Ti₄Co₇Ge₆ in Im-3m was studied in HSE (remark: doubtful: the average over energy may be far from the value at the Fermi level itself, and can even change the other way), where its density of states within about 0.4 eV of the Fermi level equals 0.636 states/eV per atom.

A neutral Cu vacancy (next to 1 Au, 1 In and 6 Sn) in Au2Cu3InSn6 in R-3 (24-atom cell) was studied in r²SCAN+SOC, where its density of states within about 0.4 eV of the Fermi level equals 0.378 states/eV per atom.

A neutral vacancy on the calcium sublattice in Ca₂Pd₉Sb₄ in P-3m1 (simulation box of 45 atoms) was studied in optB88-vdW, where its density of states within about 0.4 eV of the Fermi level equals 0.492 states/eV per atom.

Within rVV10, Cr substituting for V (next to 3 S and 3 Se) in V2Pt2S3Se5 in P1 (1 in 4) is found to have a density of states within about 0.4 eV of the Fermi level of 0.404 states/eV per atom, a spin polarisation near the Fermi level of 47.37 %, a net spin moment of the cell of 4.948 μB and a largest spin moment on one atom of 2.607 μB.